HSE06 predicts that triclinic In15IrV15SbO64 [P1, No. 1] has a theoretical SOC-corrected band gap of 1.66 eV. r²SCAN predicts that TaNb [P42/mmc] has a modulus of rigidity of 50 GPa and an E-modulus of 137 GPa. r²SCAN predicts that a (110) slab of cubic ScTiPd2 [Fm-3m, No. 225] has a surface energy per unit area of 1.25 J/m². r²SCAN predicts that tetragonal CaSb2O4 [P4_2/mbc, No. 135] has a modulus of rigidity of 15 GPa and an E-modulus of 39 GPa.